Simulation summary

N12 predicts that trigonal Hf2N2S (space group P-3m1, trigonal) (uniaxial strain ε = +1.5% along [0001]) has an energy relative to the unstrained cell of 2.024 meV/atom and a uniaxial stress, positive in tension of 3.473 GPa.
r2SCAN meta-GGA gives tetragonal FeCo2Mg4 (space group I4/mmm, tetragonal) (fixed FeCo2Al4 cell) a net magnetic moment of 0.44 μB per atom.
HISS predicts that Sc2YAlN4 (space group P4mm) has a mean electron effective mass of 0.31 electron masses.
PET-MAD-S 1.6 (machine-learned potential) predicts that cubic Rb2SCl6 (space group Fm-3m, cubic) has a lowest optical phonon at the zone centre (negative if imaginary) of 57.87 cm⁻¹.